Calculations on a C atom (in C4H8O; bonded to 3 H and C) of reacted butanal (inserted into a surface Si-O bond) on amorphous SiO2 surface with F at an areal density of 4.1 atoms/nm² (surface coverage 0.69 nm⁻²) with HSE06 ΔSCF on r2SCAN+rVV10 geometries (remark: its lab check passed, but had no case like this; one small patch, and a learned potential made the glass; the surface is metastable, as it has a lower form; other products may be lower) yield a C 1s binding energy (referenced to the vacuum level of the adsorbate-free surface, calibrated to one measured line) of 290.54 eV.
Calculations on a C atom (bonded to H and 2 C; one of 2 alike) of intact adsorbed (benzene)(1,3-cyclohexadiene)ruthenium on Mo(110), with half a layer of O in threefold hollows (2×1) (coverage 0.89 per nm²) with r2SCAN ΔSCF on r2SCAN+rVV10 geometries (remark: its lab check passed, but had no case like this; partly dissociated, with a bond stretched by over 18%; at best metastable, as a reacted form is lower) yield a BE(C 1s) relative to the Fermi edge with single-line experimental calibration of 283.81 eV.
With r2SCAN ΔSCF on r2SCAN+rVV10 geometries, we obtain for a C atom (bonded to N and 2 C) of gaseous 4-methylamino-3-penten-2-one (Hacnac) (free molecule) a C 1s XPS binding energy on the vacuum scale with single-line experimental calibration of 291.77 eV, a shift in C 1s core ionisation energy relative to carbon attached to 4 H in CH4 gas of 0.93 eV, a C 1s initial-state shift vs. C bound to 4 H in CH4(g) of 2.27 eV and a final-state term of ΔBE(C 1s) vs. gas-phase CH4 (reference C bonded to 4 H) of -1.34 eV.
Calculations on a C atom (bonded to 2 H and 2 C; one of 2 alike) of intact adsorbed trimethyl(pyrrolidino)silane on Ru(0001) (clean surface) (surface coverage 0.99 nm⁻²) with RPBE ΔSCF on r2SCAN+rVV10 geometries (remark: its lab check passed, but had no case like this; the hole is probably overscreened in this small cell) yield a BE(C 1s) relative to the Fermi edge with single-line experimental calibration of 285.34 eV.
Calculations on a C atom (bonded to 3 H and Al) of intact adsorbed AlMe2(OiPr) on bare RuAl(110) (coverage 1.00 per nm²) with PBEsol ΔSCF on r2SCAN+rVV10 geometries (remark: its lab check passed, but had no case like this; at best metastable, as a reacted form is lower) yield a BE(C 1s) relative to the Fermi edge with single-line experimental calibration of 283.54 eV.
With RPBE ΔSCF on r2SCAN+rVV10 geometries, we obtain for a C atom (bonded to 3 H and Si; one of 3 alike) of intact adsorbed SiMe3(NMe2) on bare W(110) (coverage 0.88 per nm²) (remark: its lab check passed, but had no case like this; the hole is probably overscreened in this small cell; a charge-transfer final state, so the main line may lie higher) a BE(C 1s) relative to the Fermi edge with single-line experimental calibration of 285.12 eV.
Calculations on a C atom (in C12H27HfO3; bonded to 3 H and C; one of 9 alike) of the adsorbed product of the step O-H* + Hf(OtBu)4 → O-Hf(OtBu)3* + tBuOH on hydroxylated alpha-phase Al2O3 (0001) with 15.3 × 10¹⁴ bridging OH groups per cm² (surface coverage 0.73 nm⁻²) with HSE06 ΔSCF on r2SCAN+rVV10 geometries (remark: its lab check passed, but had no case like this; the product may have lower forms) yield a C 1s binding energy (referenced to the vacuum level of the adsorbate-free surface, calibrated to one measured line) of 288.71 eV.
With PBEsol ΔSCF on r2SCAN+rVV10 geometries, we obtain for a C atom (bonded to 3 H and C; C-C 1.53 Å; the 3rd highest in binding energy of 3 such; one of 2 alike) of gaseous N,N'-di-tert-butylacetamidine (HtBu-amd) (isolated molecule) a C 1s XPS binding energy on the vacuum scale with single-line experimental calibration of 289.85 eV and a shift in C 1s core ionisation energy relative to carbon attached to 4 H in CH4 gas of -0.99 eV.
Calculations on a C atom (bonded to 3 H and N; one of 8 alike) of gaseous tetrakis(dimethylamido)hafnium (Hf(NMe2)4) (free molecule) with HSE06 ΔSCF on r2SCAN+rVV10 geometries (remark: its lab check passed, but lacked some of these elements) yield a C 1s XPS binding energy on the vacuum scale with single-line experimental calibration of 290.88 eV and a shift in C 1s core ionisation energy relative to carbon attached to 4 H in CH4 gas of 0.04 eV.
With r2SCAN ΔSCF on r2SCAN+rVV10 geometries, we obtain for a C atom (in C6H18HfN3; bonded to 3 H and N; one of 2 alike) of the adsorbed product of the step N-Hf(NEtMe)3* + NH3 → N-Hf(NH2)(NEtMe)2* + HNEtMe (earlier: Hf(NEtMe)4 binds at N-H and loses NEtMe as HNEtMe) on β-Si3N4(0001) with 6.0 NH2 and 6.0 NH per nm² (coverage 0.67 per nm²) (remark: its lab check passed, but had no case like this; the product may have lower forms) a C 1s binding energy (referenced to the vacuum level of the adsorbate-free surface, calibrated to one measured line) of 289.20 eV.
With HSE06 ΔSCF on r2SCAN+rVV10 geometries, we obtain for a C atom (bonded to O and Co; one of 2 alike) of intact adsorbed CoCp(CO)2 on bare Si(100) in the p(2×2) buckled-dimer reconstruction (surface coverage 0.85 nm⁻²) (remark: its lab check passed, but had no case like this; partly dissociated, with a bond stretched by over 18%; less sure, as electrons probably drifted into a level that the hole pulls down) a C 1s binding energy (referenced to the vacuum level of the adsorbate-free surface, calibrated to one measured line) of 292.67 eV.
Calculations on a C atom (bonded to H and 2 C, and to Ti of the surface) of intact adsorbed CoCp(CO)2 on pristine TiN (100) facet (surface coverage 0.86 nm⁻²) with PBEsol ΔSCF on r2SCAN+rVV10 geometries (remark: its lab check passed, but had no case like this; partly dissociated, with a bond stretched by over 18%) yield a BE(C 1s) relative to the Fermi edge with single-line experimental calibration of 283.92 eV.
Calculations on a C atom (bonded to 3 F and C; C-F 1.33 to 1.35 Å, C-C 1.54 Å) of intact adsorbed hexafluoroacetylacetone (enol) on a-HfO2 (6.7 OH/nm²) (surface coverage 0.84 nm⁻²) with r2SCAN ΔSCF on r2SCAN+rVV10 geometries (remark: its lab check passed, but had no case like this; one small patch, and a learned potential made the glass; at best metastable, as a reacted form is lower; a bond of the surface opens) yield a C 1s binding energy (referenced to the vacuum level of the adsorbate-free surface, calibrated to one measured line) of 297.12 eV.
Calculations on a C atom (bonded to 3 H and N; one of 6 alike) of intact adsorbed HfCp(NMe2)3 on bare amorphous InGaZnO4 (coverage 0.86 per nm²) with r2SCAN ΔSCF on r2SCAN+rVV10 geometries (remark: its lab check passed, but had no case like this; one small patch, and a learned potential made the glass) yield a C 1s binding energy (referenced to the vacuum level of the adsorbate-free surface, calibrated to one measured line) of 291.02 eV.
Calculations on a C atom (in C5H9N2, which has no bond to the surface; bonded to H, C and N; one of 2 alike) of reacted 1,3-dimethylimidazol-2-ylidene (turned into C5H9N2 (with H from the slab, with no bond to the surface)) on 4H-SiC(0001), with one OH on each top Si atom (coverage 1.02 per nm²) with PBEsol ΔSCF on r2SCAN+rVV10 geometries (remark: an idealized termination; other products may be lower) yield a C 1s binding energy (referenced to the vacuum level of the adsorbate-free surface, calibrated to one measured line) of 292.43 eV and a C 1s relative binding energy (substrate line set to zero) of 4.56 eV.
With r2SCAN ΔSCF on r2SCAN+rVV10 geometries, we obtain for a C atom (bonded to 3 H and N; one of 2 alike) of intact adsorbed SiMe3(NMe2) on Cu(111) (clean surface) (surface coverage 1.14 nm⁻²) (remark: its lab check passed, but had no case like this) a BE(C 1s) relative to the Fermi edge with single-line experimental calibration of 285.58 eV.